Simulation summary

[rev-vdW-DF2] decomposition of adsorbed Rh(acac)3 to adsorbed Rh(acac)2 and adsorbed acetylacetonate on the rhodium (211) surface precovered with 11.2 boron atoms per square nanometer, 1.78 nm² cell, acac: acetylacetonate (remark: DFT didn't follow the whole path): rhodium-oxygen distance in the activated complex (bond being broken) = 2.23 Å, ν‡ (magnitude of the imaginary frequency, fixed slab) = 114 cm^-1, net charge on the adsorbate at the saddle point (Bader partitioning) = -0.81 e, ZPVE correction to the forward barrier height = -0.12 eV